Simulation summary

Fr2TlTaO4 (space group Imm2); GGA-PBEsol; E_f -2.02 eV per atom
Mg4Zn4S5Se3 (space group P3m1), neutral Se vacancy defect (site 3 of 3), 48-atom supercell; RS-DDH; theoretical largest gap near E_F 2.750 eV; theoretical energy separation between the highest filled and lowest empty states 2.750 eV
Al2O3 (space group Pbcn), V substituting for Al, 12.5% V; TPSSh; theoretical largest gap near E_F 2.161 eV; theoretical energy separation between the highest filled and lowest empty states 2.161 eV; total magnetization of the cell 2 μB; largest on-site spin moment 1.823 μB [measured: undoped Al2O3 (α, corundum, R-3c): band gap = 8.75 eV]
Ti6Ir5 (space group Cmmm), neutral Ir vacancy defect (site 1 of 3), 33-site supercell, μ_Ir at the Ir-rich limit; MACE-MPA-0 (machine-learned potential); formation enthalpy 2.28 eV
CaZr4Zn5 (space group P4/mmm); r2SCAN+D3(BJ); V/N 18.9 Å3/atom
LaY2Cu (space group P4/mmm); vdW-DF-C09 (remark: doubtful: it includes the strain energy of another functional's geometry); E_f -0.04 eV per atom
cubic ZnS, Co substituting for Zn, 12.5% Co doping; PBEsol+DMFT; largest persistent d-electron local moment in the paramagnet 2.823 μB; instantaneous d-shell moment (maximum over sites) 2.860 μB
Nb5Mo4Co (space group P4/mmm), (110) surface, 6.8 Å film; GGA-PBEsol; magnetic moment per atom 0.04 μ_B/atom